Computed values

1. Pd-Al compound Pd13Al2 in C2/m, (51-2) surface plane: r2SCAN meta-GGA γ_surf 1.52 J/m^2
2. Ta-Nb-Be compound TaNb2Be9 in R-3m, (0001) surface plane: r2SCAN meta-GGA γ_surf 2.81 J/m^2